Computed values

the product adduct of SiCl2(OCH3)(CH2CH2CH3) and SiCl(OSiH3)3 resulting from the gas-phase reaction between SiCl3(CH2CH2CH3) and Si(OCH3)(OSiH3)3 (singlet; second reactant: a molecular model of a methoxy group; surface modeled: silica) was studied in ωB97X-D3(BJ), where its entropy change from the isolated reactants at 298 K and 1 bar equals -211.8 J/(mol K) and its total Hirshfeld charge of the reactant 1 fragment equals 0.04 e.